First-principles data

monoclinic TaNi2Se6 in C2/m, monoclinic was studied in r2SCAN+rVV10, where its magnitude of the Ta quadrupole coupling constant equals 970 MHz and its highest Ta NQR frequency equals 196 MHz. tetragonal Cs2AsBr5 in I4mm, tetragonal was studied in r2SCAN+rVV10, where its magnitude of the As quadrupole coupling constant equals 42.9 MHz and its highest As NQR frequency equals 21.5 MHz. tetragonal MgPd6Bi in P4/mmm, tetragonal was studied in r2SCAN, where its magnitude of the Bi quadrupole coupling constant equals 21.0 MHz and its highest Bi NQR frequency equals 3.51 MHz. orthorhombic La2NiZrS5 in Cmc21, orthorhombic was studied in r2SCAN, where its magnitude of the Zr quadrupole coupling constant equals 25.9 MHz and its highest Zr NQR frequency equals 7.01 MHz.